Simulation summary

Formula & Symmetry & Case & Method & Result \\
\hline
rhombohedral Mn$_{3}$Cr$_{7}$FeSi$_{5}$ & R3m & - & MACE-MPA-0 (machine-learned potential) & mean atomic volume 11.3 A^3/atom \\
BaMoF$_{6}$ & - & (11$\bar{2}$0)-oriented slab, ≈11-Å-thick layer, indices in the ordered crystal's lattice basis & HISS & electron affinity 5.70 eV \\